First-principles data

| formula | symmetry | theory | net spin moment [Bohr magnetons per atom] |
|---|---|---|---|
| monoclinic SnHfSr2N4 | No. 10 | hybrid DFT (HSE06) | 0.00 |
| Zn2Sc2(CN2)5 | C2/m | r2SCAN+D4 | 0.00 |
| orthorhombic Cd4CsSb3 | No. 63 | r2SCAN+rVV10 | 0.00 |
| tetragonal NaB2AsO6 | No. 88 | DFT (r2SCAN) | 0.00 |
| rhombohedral Fe5Hf | No. 166 | DFT (r2SCAN) | 1.97 |
| CsHgAs | Cmcm | DFT-PBE | 0.00 |
| cubic GaBe4Fe | No. 216 | DFT (r2SCAN) | 0.00 |
| trigonal TaIrBa2Se6 | No. 164 | r2SCAN+rVV10 | 0.00 |